Computed values

- the aqueous conversion of [WO2F2(OH)(H2O)]⁻ (distorted octahedral, singlet) to [WO2F2(OH)]⁻ (trigonal bipyramidal, singlet), balanced by liquid water: r²SCAN-D4/SMD//B3LYP-D4 with no outer waters (remark: not checked against measurements) standard ΔG at 25 °C 5.2 kJ mol⁻¹
- aqueous conversion of [In(C3H6NO3)(H2O)4]²⁺ (octahedral, singlet, ligand bound by 1 amine N and 1 carboxyl O, protonated at alcohol O) to [In(C3H6NO3)(H2O)5]²⁺ (capped octahedral, singlet, ligand bound by 1 amine N and 1 carboxyl O, protonated at alcohol O), balanced by liquid water; ligand, in any protonation state: L-serinate: LC-ωPBE-D3(BJ)/SMD//B3LYP-D4 with no outer waters (remark: not checked against measurements) standard ΔG at 25 °C 33.3 kJ mol⁻¹